Relaxed structures from a DFT study of Hf on Ga's site near the interface of amorphous HfO2 on amorphous InGa3Zn2O8

They can include metastable forms and reference structures, such as a clean host or a free molecule. Learned potentials proposed many of the starting structures, and made any amorphous part.

A periodic cell (Ga29Hf41In10O160Zn20, net moment 1 μB), relaxed in r2SCAN:
260
Lattice="11 0 0 0 11 0 0 0 25.96" pbc="T T T"
Ga 0.863 4.839 0.194
O 0.635 1.319 0.358
Ga 1.818 9.328 0.523
O 4.284 10.969 0.637
O 4.519 5.726 0.703
O 0.595 7.974 0.771
O 10.261 5.803 0.949
O 3.458 8.438 0.893
Zn 4.762 1.872 0.965
In 9.734 2.417 1.081
O 7.677 9.946 1.324
Zn 7.272 0.836 1.725
O 1.833 5.477 1.684
O 7.182 5.846 1.702
Zn 7.077 7.942 1.781
In 9.777 9.803 1.825
O 1.014 10.323 1.897
Ga 1.399 1.268 2.117
O 6.204 2.583 2.126
Zn 5.729 4.543 2.085
Ga 4.516 9.742 2.069
O 3.153 2.006 2.153
Ga 0.502 6.744 2.268
O 9.057 7.774 2.287
O 0.583 3.009 2.377
In 3.468 6.74 2.447
O 9.332 0.832 2.451
O 8.85 3.667 2.528
Ga 8.898 5.54 2.508
Zn 2.647 3.816 2.694
O 5.23 8.039 2.848
O 5.767 0.02 2.987
O 1.699 7.823 3.163
O 4.26 4.881 3.362
O 3.337 10.142 3.424
Zn 7.539 2.79 3.632
O 10.584 5.75 3.551
Zn 4.059 0.985 3.669
Ga 1.517 9.638 3.694
Ga 0.204 4.04 3.904
O 1.176 0.704 4.027
O 10.319 9.597 4.003
O 8.162 6.005 4.256
In 9.039 7.909 4.442
In 10.078 0.769 4.471
Ga 6.731 10.592 4.476
O 1.937 4.246 4.557
Ga 5.443 7.811 4.71
O 7.093 8.821 4.672
O 8.006 0.921 4.934
O 3.48 6.87 4.87
O 10.241 2.902 4.987
O 6.569 3.5 5.083
Ga 3.516 5.013 5.168
O 3.695 1.874 5.269
Ga 7.21 5.123 5.516
O 1.7 9.358 5.583
O 5.884 6.354 5.72
O 5.9 0.128 6.031
In 1.948 1.051 6.013
Ga 2.773 7.998 6.13
Zn 5.058 2.811 6.182
O 9.777 7.816 6.397
O 4.59 8.624 6.368
O 10.777 0.287 6.504
Zn 10.992 9.311 6.502
Ga 7.472 1 6.786
Ga 10.511 3.209 6.766
O 4.078 4.451 6.864
O 10.749 5.004 7.053
O 8.053 5.073 7.198
Ga 4.793 10.28 7.194
O 1.124 2.504 7.311
Ga 9.386 6.335 7.381
Zn 5.657 7.17 7.419
O 3.109 10.973 7.479
O 6.324 2.237 7.579
O 9.126 2.217 7.578
O 2.069 7.342 7.707
O 8.318 10.648 7.825
Zn 1.163 5.619 8.105
Ga 9.941 0.513 8.217
O 7.318 7.562 8.321
O 0.474 9.767 8.497
In 7.717 3.507 8.637
O 5.799 10.313 8.726
Ga 4.297 4.582 8.805
O 4.576 6.535 8.906
Ga 2.261 10.236 8.946
Zn 1.814 2.498 9.029
O 10.306 6.643 9.032
Ga 7.505 9.307 8.958
Zn 5.468 1.452 9.208
O 3.811 2.797 9.199
Ga 2.897 7.307 9.459
O 2.377 5.421 9.633
Ga 10.805 8.415 9.559
O 3.542 9.068 9.595
O 6.114 4.561 9.651
O 9.156 9.077 10.014
O 1.947 0.625 10.068
O 9.888 0.882 10.062
O 7.201 1.93 10.078
In 6.415 6.677 10.185
O 8.928 4.015 10.387
Ga 9.633 5.711 10.533
O 1.302 7.947 10.566
O 6.642 8.848 10.671
Ga 4.993 9.828 10.678
O 1.173 3.03 10.76
O 4.879 0.665 10.867
Ga 8.301 0.85 11.077
Zn 0.419 0.305 11.163
O 8.294 6.713 11.189
In 3.311 1.925 11.257
Ga 1.845 4.7 11.397
Zn 7.115 3.412 11.451
O 0.02 5.252 11.611
O 3.548 3.99 11.725
O 5.1 6.698 11.819
In 10.222 3.117 11.979
Hf 8.75 8.56 12.037
O 10.842 9.619 12.096
O 4.474 9.364 12.387
O 8.029 10.535 12.358
O 8.221 2.065 12.534
Ga 4.732 5.09 12.494
Ga 1.048 8.103 12.456
O 10.942 1.323 12.805
O 2.055 6.424 12.813
O 6.249 4.157 12.923
O 2.749 0.965 13.012
O 10.339 7.38 13.046
Zn 5.69 8.096 13.137
O 1.268 3.796 13.317
O 7.567 8.005 13.518
Zn 3.439 10.238 13.64
O 9.678 4.237 13.747
Zn 10.367 10.603 13.652
Hf 0.194 5.595 13.778
Hf 7.401 0.838 14.147
Hf 1.467 2.012 14.116
O 1.967 8.674 14.078
O 4.31 5.289 14.357
O 5.67 2.065 14.697
Hf 3.134 6.966 14.672
Zn 8.367 6.81 14.77
O 8.885 10.699 14.902
Hf 5.804 4.074 14.978
O 4.872 7.994 14.95
O 0.576 0.021 15.187
O 1.598 5.735 15.321
O 6.081 10.647 15.27
O 8.373 2.164 15.38
O 7.431 5.123 15.428
O 2.89 2.422 15.542
O 10.062 5.977 15.544
O 0.106 2.457 15.635
O 3.312 10.561 15.552
Hf 9.302 4.007 15.803
Hf 4.569 1.03 16.111
Hf 9.891 0.916 16.2
Hf 1.546 9.527 16.171
O 7.77 7.728 16.373
Hf 6.082 8.901 16.459
O 2.63 7.702 16.59
O 10.935 8.174 16.696
O 5.495 4.018 16.965
O 10.992 4.223 17.119
Hf 0.705 6.308 17.077
Hf 1.801 3.077 17.175
O 5.921 1.255 17.596
O 8.459 4.388 17.622
O 5.369 7.235 17.567
O 10.12 10.44 17.565
Hf 6.87 5.759 17.767
Hf 9.103 8.546 17.773
O 9.457 1.915 17.933
O 3.495 1.985 17.917
O 7.478 9.784 17.863
O 2.161 10.116 17.911
O 2.216 4.907 18.01
O 4.915 9.766 17.953
Hf 3.629 8.136 18.444
O 1.01 1.773 18.462
Hf 5.3 2.936 18.757
O 8.212 6.918 18.769
Hf 10.015 3.73 18.919
O 10.73 5.846 18.906
O 1.612 7.569 18.971
Hf 6.389 10.998 19.225
Hf 10.051 0.47 19.304
Hf 2.675 0.552 19.317
O 6.032 4.896 19.355
O 10.111 8.509 19.555
O 3.787 6.546 19.722
O 6.914 2.164 19.771
Hf 1.759 5.681 19.925
O 4.626 0.958 19.989
O 3.219 9.473 20.108
O 8.336 10.859 20.142
O 8.792 4.582 20.229
O 0.772 10.857 20.193
O 0.716 3.931 20.268
O 4.232 3.477 20.415
O 9.836 2.153 20.491
Hf 9.453 6.544 20.462
Hf 0.952 8.829 20.536
O 6.134 9.775 20.936
O 2.36 1.687 21.097
Hf 4.736 5.359 21.163
Hf 7.627 3.265 21.305
O 0.405 6.836 21.267
O 8.062 7.726 21.345
Hf 0.551 2.347 21.545
O 2.631 5.583 21.745
Hf 8.09 9.661 21.83
Hf 4.358 9.062 21.861
O 10.277 9.523 21.928
Hf 4.218 2.036 21.983
O 6.636 4.914 21.953
O 5.303 7.201 22.019
O 2.273 8.451 22.157
O 9.136 5.707 22.444
O 6.236 2.141 22.485
O 4.203 10.982 22.501
O 4.247 3.988 22.885
Hf 7.238 6.682 22.943
O 8.698 2.833 22.964
O 0.468 3.52 23.124
Hf 1.62 6.766 23.082
O 0.43 0.957 23.211
O 7.222 8.709 23.512
O 8.677 10.777 23.507
Hf 10.672 10.167 23.755
Hf 9.625 4.42 23.911
O 0.281 8.197 23.942
O 3.16 1.727 24.006
O 4.284 8.934 24.001
Hf 7.105 2.186 24.406
O 5.801 5.958 24.445
O 3.107 6.367 24.386
O 0.309 5.794 24.521
Hf 3.913 10.87 24.541
O 6.059 0.303 24.66
Hf 1.263 2.194 24.657
O 8.498 6.497 24.712
Hf 4.141 4.479 24.781
O 1.905 10.272 24.92
O 8.02 3.902 25.1
Hf 7.492 9.971 25.167
Hf 4.639 7.455 25.342
O 5.415 2.99 25.379
Hf 10.181 7.359 25.407
O 10.669 3.486 25.519
O 2.326 3.829 25.461
O 9.607 9.409 25.521
Zn 7.175 5.468 25.808
O 8.196 1.24 25.874
O 6.296 8.373 25.956

A periodic cell (Ga29Hf41In10O160Zn20, charge +1), relaxed in r2SCAN:
260
Lattice="11 0 0 0 11 0 0 0 25.96" pbc="T T T"
O 6.28 8.397 0.011
Ga 0.863 4.858 0.192
O 0.63 1.336 0.373
Ga 1.809 9.353 0.534
O 4.515 5.744 0.724
O 4.28 10.984 0.652
O 0.554 8.028 0.807
O 3.445 8.454 0.905
Zn 4.754 1.888 0.963
O 10.26 5.828 0.956
In 9.736 2.426 1.084
O 7.682 9.958 1.335
Zn 7.267 0.847 1.721
O 1.826 5.497 1.689
O 7.179 5.858 1.707
Zn 7.072 7.956 1.781
In 9.779 9.809 1.829
O 1.02 10.349 1.922
Ga 1.4 1.285 2.126
O 6.196 2.603 2.129
Zn 5.707 4.565 2.061
Ga 4.509 9.757 2.076
O 3.153 2.021 2.169
Ga 0.5 6.764 2.274
O 9.04 7.784 2.314
O 0.586 3.022 2.394
In 3.463 6.754 2.448
O 9.335 0.844 2.462
O 8.865 3.687 2.535
Ga 8.897 5.565 2.507
Zn 2.633 3.832 2.7
O 5.223 8.055 2.86
O 5.77 0.037 2.994
O 1.702 7.836 3.175
O 4.251 4.888 3.371
O 3.346 10.156 3.449
Zn 7.526 2.837 3.608
O 10.581 5.774 3.56
Zn 4.061 1.002 3.677
Ga 1.523 9.651 3.707
Ga 0.19 4.06 3.907
O 10.31 9.61 4.021
O 1.174 0.721 4.051
O 8.163 6.006 4.269
In 10.077 0.788 4.476
In 9.035 7.913 4.455
Ga 6.733 10.599 4.476
O 1.921 4.263 4.576
Ga 5.436 7.821 4.714
O 7.086 8.83 4.691
O 3.483 6.88 4.878
O 8.014 0.909 4.952
O 10.236 2.923 5.001
O 6.58 3.493 5.096
Ga 3.505 5.023 5.168
O 3.686 1.902 5.273
Ga 7.204 5.125 5.517
O 1.689 9.357 5.592
O 5.889 6.369 5.721
O 5.884 0.15 6.019
In 1.935 1.103 6.018
Ga 2.77 8.006 6.13
Zn 5.058 2.822 6.183
O 9.751 7.838 6.416
O 4.589 8.629 6.377
O 10.782 0.305 6.514
Zn 10.98 9.322 6.5
Ga 7.461 1.006 6.785
Ga 10.479 3.263 6.776
O 4.089 4.47 6.857
O 10.65 5.043 7.13
O 7.999 5.079 7.218
Ga 4.783 10.294 7.179
O 1.092 2.54 7.315
Zn 5.685 7.174 7.421
Ga 9.243 6.43 7.464
O 3.1 10.995 7.462
O 6.317 2.24 7.584
O 9.11 2.233 7.575
O 2.058 7.354 7.701
O 8.317 10.659 7.818
Zn 1.078 5.684 8.136
Ga 9.933 0.537 8.206
O 7.4 7.542 8.288
O 0.467 9.781 8.497
In 7.705 3.511 8.648
O 5.806 10.301 8.697
Ga 4.283 4.607 8.796
O 4.583 6.564 8.898
Ga 7.51 9.307 8.943
Ga 2.252 10.263 8.931
Zn 1.801 2.546 9.023
O 10.278 6.693 9.062
Zn 5.457 1.475 9.2
O 3.797 2.826 9.181
Ga 2.89 7.325 9.442
O 6.098 4.579 9.634
O 2.366 5.448 9.617
Ga 10.799 8.457 9.588
O 3.528 9.087 9.57
O 1.928 0.655 10.04
O 9.888 0.897 10.045
O 9.14 9.108 10.02
O 7.19 1.941 10.088
In 6.402 6.672 10.199
O 8.918 4.034 10.384
Ga 9.624 5.727 10.551
O 1.304 7.963 10.561
O 6.616 8.83 10.623
Ga 4.982 9.832 10.654
O 4.837 0.667 10.815
O 1.177 3.059 10.757
Ga 8.31 0.861 11.071
Zn 0.42 0.322 11.156
In 3.292 1.946 11.245
O 8.279 6.729 11.188
Ga 1.85 4.733 11.407
Zn 7.133 3.414 11.475
O 0.013 5.26 11.61
O 3.551 4.008 11.706
O 5.086 6.706 11.823
In 10.234 3.134 11.993
Hf 8.748 8.57 12.046
O 10.842 9.629 12.079
O 8.002 10.542 12.333
O 4.486 9.387 12.372
O 8.25 2.071 12.527
Ga 4.729 5.095 12.504
Ga 1.052 8.11 12.452
O 10.953 1.331 12.791
O 2.051 6.42 12.796
O 6.248 4.166 12.922
O 2.751 0.978 12.997
O 10.339 7.392 13.032
Zn 5.682 8.11 13.14
O 1.262 3.803 13.314
O 7.562 8.015 13.517
Zn 3.445 10.25 13.633
Zn 10.389 10.613 13.648
O 9.671 4.253 13.745
Hf 0.188 5.605 13.784
Hf 7.401 0.843 14.149
Hf 1.475 2.018 14.121
O 1.973 8.678 14.06
O 4.306 5.295 14.358
O 5.67 2.073 14.698
Hf 3.135 6.978 14.675
Zn 8.355 6.816 14.777
O 4.871 8.005 14.947
O 8.896 10.709 14.88
Hf 5.8 4.08 14.989
O 0.586 0.036 15.178
O 1.595 5.751 15.318
O 6.089 10.655 15.267
O 8.371 2.171 15.377
O 7.429 5.127 15.425
O 2.894 2.434 15.54
O 10.057 5.988 15.542
O 3.313 10.57 15.542
O 0.104 2.47 15.629
Hf 9.297 4.017 15.81
Hf 4.57 1.036 16.116
Hf 9.892 0.928 16.195
Hf 1.546 9.539 16.176
O 7.769 7.735 16.378
Hf 6.082 8.912 16.465
O 2.632 7.718 16.587
O 10.936 8.185 16.695
O 5.491 4.033 16.97
O 10.991 4.236 17.119
Hf 0.704 6.319 17.082
Hf 1.803 3.092 17.177
O 5.924 1.27 17.598
O 8.457 4.404 17.625
O 5.367 7.25 17.569
O 10.122 10.453 17.558
Hf 6.869 5.774 17.777
Hf 9.104 8.558 17.776
O 9.46 1.931 17.925
O 3.497 1.996 17.915
O 4.911 9.785 17.947
O 7.478 9.796 17.862
O 2.159 10.134 17.909
O 2.214 4.922 18.012
Hf 3.628 8.15 18.448
O 1.011 1.792 18.465
Hf 5.299 2.949 18.762
O 8.209 6.933 18.777
Hf 10.017 3.745 18.923
O 10.729 5.859 18.909
O 1.611 7.584 18.971
Hf 6.39 0.012 19.226
Hf 10.05 0.486 19.3
Hf 2.675 0.568 19.321
O 6.033 4.908 19.362
O 10.11 8.523 19.557
O 3.787 6.561 19.724
O 6.912 2.179 19.776
Hf 1.758 5.696 19.93
O 4.626 0.975 19.992
O 3.219 9.49 20.108
O 8.336 10.872 20.141
O 8.795 4.597 20.237
O 0.768 10.871 20.192
O 0.717 3.946 20.275
O 4.228 3.492 20.419
O 9.839 2.166 20.487
Hf 9.45 6.56 20.468
Hf 0.949 8.845 20.538
O 6.13 9.789 20.934
O 2.358 1.696 21.102
Hf 4.735 5.375 21.165
Hf 7.623 3.282 21.309
O 0.404 6.851 21.272
O 8.062 7.742 21.355
Hf 0.551 2.358 21.547
O 2.631 5.602 21.751
Hf 8.083 9.68 21.832
Hf 4.356 9.078 21.864
O 10.271 9.537 21.934
Hf 4.217 2.05 21.985
O 6.633 4.932 21.961
O 5.298 7.217 22.026
O 2.272 8.47 22.158
O 6.234 2.159 22.495
O 9.133 5.725 22.458
O 4.207 10.998 22.51
O 4.243 4.001 22.888
Hf 7.231 6.702 22.949
O 8.7 2.842 22.963
O 0.471 3.53 23.132
Hf 1.621 6.786 23.083
O 0.428 0.971 23.219
O 7.201 8.733 23.514
O 8.668 10.795 23.513
Hf 10.664 10.185 23.757
Hf 9.633 4.425 23.905
O 3.161 1.744 24.015
O 0.291 8.221 23.956
O 4.274 8.949 24.009
Hf 7.104 2.206 24.41
O 3.098 6.379 24.4
O 0.308 5.813 24.526
O 5.791 5.976 24.458
Hf 3.914 10.887 24.547
O 6.058 0.325 24.68
Hf 1.264 2.204 24.665
O 8.483 6.548 24.725
Hf 4.136 4.493 24.778
O 1.906 10.301 24.937
O 8.02 3.928 25.091
Hf 7.487 9.981 25.169
Hf 4.629 7.472 25.345
O 5.415 3.012 25.392
Hf 10.179 7.376 25.405
O 10.669 3.504 25.528
O 2.326 3.841 25.472
O 9.599 9.429 25.526
Zn 7.18 5.49 25.808
O 8.195 1.269 25.891

A periodic cell (Ga29Hf41In10O160Zn20, charge +1), relaxed in r2SCAN:
260
Lattice="11 0 0 0 11 0 0 0 25.96" pbc="T T T"
O 6.285 8.373 -0.002
Ga 0.858 4.848 0.189
O 0.619 1.333 0.376
Ga 1.812 9.352 0.547
O 4.515 5.731 0.718
O 4.306 10.963 0.666
O 0.529 8.052 0.833
O 3.441 8.437 0.91
Zn 4.761 1.876 0.961
O 10.271 5.832 0.956
In 9.739 2.408 1.09
O 7.687 9.942 1.325
Zn 7.278 0.824 1.742
O 1.831 5.496 1.682
O 7.19 5.845 1.702
Zn 7.082 7.951 1.775
In 9.779 9.801 1.836
O 1.032 10.359 1.936
Zn 5.708 4.554 2.021
Ga 1.401 1.28 2.126
O 6.211 2.59 2.123
Ga 4.516 9.742 2.091
O 3.156 2.001 2.161
Ga 0.515 6.764 2.281
O 9.034 7.767 2.337
O 0.598 3.015 2.408
In 3.475 6.733 2.447
O 9.328 0.841 2.495
O 8.903 3.701 2.537
Ga 8.911 5.584 2.512
Zn 2.625 3.815 2.691
O 5.249 8.046 2.834
O 5.791 0.021 3.031
O 1.712 7.834 3.192
O 4.266 4.825 3.348
O 3.348 10.137 3.464
Zn 7.525 2.9 3.573
O 10.602 5.77 3.567
Zn 4.069 0.983 3.668
Ga 1.505 9.657 3.723
Ga 0.186 4.048 3.921
O 10.332 9.604 4.002
O 1.184 0.731 4.077
O 8.193 5.996 4.29
In 10.095 0.762 4.522
In 9.071 7.906 4.483
Ga 6.739 10.582 4.527
O 1.927 4.254 4.585
Ga 5.475 7.787 4.68
O 7.105 8.808 4.708
O 3.556 6.835 4.791
O 8.062 0.821 5.043
O 10.262 2.913 5.05
O 6.682 3.464 5.143
Ga 3.544 4.967 5.147
O 3.729 1.934 5.24
Ga 7.263 5.117 5.563
O 1.671 9.335 5.6
O 5.916 6.341 5.705
In 1.957 1.208 6.013
Ga 2.783 7.974 5.988
O 5.897 0.128 6.081
Zn 5.139 2.767 6.176
O 4.588 8.618 6.335
O 9.75 7.857 6.452
O 10.833 0.292 6.598
Zn 0.029 9.291 6.639
Ga 7.505 0.963 6.847
Ga 10.481 3.262 6.832
O 4.128 4.398 6.83
O 10.566 5.045 7.233
Ga 4.751 10.258 7.198
O 1.137 2.612 7.345
O 7.961 5.145 7.307
O 3.092 0.057 7.446
Zn 5.775 7.219 7.365
O 2.079 7.223 7.501
O 6.363 2.213 7.619
Ga 9.235 6.503 7.575
O 9.148 2.216 7.661
O 8.356 10.652 7.929
Zn 1.084 5.625 8.098
Ga 9.987 0.512 8.304
O 7.413 7.577 8.363
In 7.719 3.515 8.691
Ga 4.254 4.533 8.746
O 0.434 9.789 8.657
O 5.826 10.266 8.716
O 4.639 6.562 8.781
Ga 2.208 10.364 8.911
Ga 7.546 9.315 9.033
Zn 1.792 2.565 9.098
Zn 5.543 1.389 9.23
O 3.838 2.72 9.217
O 10.236 6.826 9.166
Ga 2.961 7.283 9.156
O 3.531 9.127 9.329
O 2.469 5.298 9.453
O 6.028 4.525 9.623
Ga 10.88 8.554 9.981
O 1.984 0.735 10.108
O 7.213 1.945 10.138
O 9.937 0.853 10.16
In 6.328 6.582 10.165
O 9.085 9.136 10.236
O 1.578 7.717 10.325
O 8.87 4.094 10.461
Ga 4.86 9.753 10.542
O 0.834 3.282 10.598
Ga 9.559 5.797 10.578
O 6.463 8.77 10.726
O 4.967 0.534 10.909
Ga 8.33 0.852 11.119
In 3.483 1.894 11.235
Zn 0.493 0.374 11.335
Ga 1.722 4.777 11.281
O 8.117 6.672 11.26
Zn 7.155 3.426 11.556
O 0.042 5.677 11.612
O 3.368 3.955 11.717
O 4.881 6.659 11.691
O 0.506 9.441 11.767
In 10.21 3.121 12.038
Ga 2.075 8.29 12.048
Hf 8.291 8.551 12.134
O 3.781 9.197 12.155
O 7.846 10.579 12.391
O 8.316 2.083 12.541
Ga 4.558 5.074 12.472
O 2.155 6.569 12.816
O 0.162 1.446 12.872
O 6.056 4.114 12.888
O 2.98 1.087 13.067
Zn 5.272 7.998 13.056
O 1.186 4.02 13.249
O 9.866 7.738 13.268
O 9.643 4.404 13.647
O 7.092 8 13.567
Hf 0.109 5.813 13.711
Zn 10.914 9.318 13.707
Zn 3.395 10.275 13.788
Hf 1.664 2.257 14.024
Hf 7.407 0.824 14.179
O 1.898 8.69 14.179
O 4.242 5.397 14.323
Zn 8.263 6.928 14.724
O 5.785 2.116 14.758
Hf 3.034 7 14.766
O 4.656 8.203 14.898
Hf 5.634 4.095 15.005
O 0.253 10.562 15.063
O 8.608 10.645 15.108
O 8.593 2.216 15.237
O 5.875 10.671 15.187
O 7.299 5.153 15.347
O 1.478 5.768 15.259
O 3.148 2.726 15.481
O 9.967 6.05 15.501
O 3.086 10.766 15.621
O 0.596 2.051 15.71
Hf 9.114 4.133 15.718
Hf 9.927 0.814 16.064
Hf 4.546 1.099 16.105
Hf 1.442 9.514 16.3
O 7.717 7.749 16.367
Hf 6.046 8.962 16.43
O 2.531 7.704 16.661
O 10.864 8.115 16.747
O 10.893 4.114 16.927
O 5.454 4.064 16.996
Hf 0.591 6.234 17.039
Hf 1.817 3.027 17.147
O 5.304 7.259 17.472
O 10.181 10.415 17.548
O 5.907 1.281 17.591
O 8.376 4.401 17.576
O 9.494 1.874 17.844
Hf 6.793 5.793 17.774
Hf 9.059 8.559 17.78
O 7.436 9.813 17.838
O 3.465 1.943 17.888
O 4.885 9.779 17.928
O 2.096 4.896 17.962
O 2.122 10.104 18.013
Hf 3.587 8.157 18.471
O 1.017 1.835 18.575
Hf 5.284 2.944 18.774
Hf 9.981 3.699 18.839
O 10.669 5.795 18.842
O 8.155 6.931 18.765
O 1.582 7.582 19.037
Hf 6.378 0.013 19.22
Hf 10.047 0.496 19.257
Hf 2.648 0.572 19.359
O 5.994 4.918 19.363
O 10.069 8.48 19.561
O 3.767 6.518 19.673
O 6.9 2.179 19.773
Hf 1.724 5.684 19.912
O 4.613 0.986 19.991
O 3.245 9.483 20.136
O 8.335 10.85 20.111
O 8.759 4.565 20.164
O 0.732 10.869 20.227
O 0.65 3.958 20.279
O 4.19 3.482 20.406
Hf 9.416 6.516 20.441
O 9.786 2.168 20.456
Hf 0.899 8.834 20.554
O 6.124 9.784 20.923
O 2.341 1.69 21.145
Hf 4.715 5.365 21.15
Hf 7.644 3.268 21.306
O 0.362 6.811 21.265
O 8.05 7.711 21.348
Hf 0.516 2.354 21.517
O 2.616 5.595 21.725
Hf 8.076 9.656 21.813
O 6.616 4.912 21.941
Hf 4.354 9.076 21.87
O 10.248 9.493 21.945
Hf 4.211 2.047 21.993
O 5.279 7.203 22.008
O 2.252 8.452 22.154
O 9.097 5.662 22.423
O 6.232 2.155 22.494
O 4.21 10.996 22.521
O 4.229 3.995 22.881
Hf 7.214 6.675 22.933
O 8.705 2.81 22.969
O 0.459 3.508 23.122
Hf 1.612 6.769 23.07
O 0.405 0.956 23.22
O 7.181 8.717 23.493
O 8.65 10.777 23.499
Hf 10.646 10.173 23.754
Hf 9.629 4.409 23.898
O 3.16 1.738 24.029
O 0.307 8.216 23.97
O 4.261 8.942 24.017
Hf 7.106 2.194 24.409
O 3.094 6.364 24.389
O 0.299 5.801 24.516
O 5.785 5.965 24.451
Hf 3.916 10.883 24.558
O 6.059 0.316 24.683
Hf 1.252 2.188 24.655
O 8.494 6.545 24.698
Hf 4.127 4.479 24.773
O 1.914 10.308 24.957
O 8.007 3.929 25.073
Hf 7.479 9.958 25.155
Hf 4.621 7.462 25.341
O 5.411 3.003 25.394
Hf 10.184 7.368 25.404
O 10.661 3.497 25.529
O 2.316 3.833 25.467
O 9.588 9.417 25.516
Zn 7.188 5.501 25.796
O 8.197 1.269 25.9
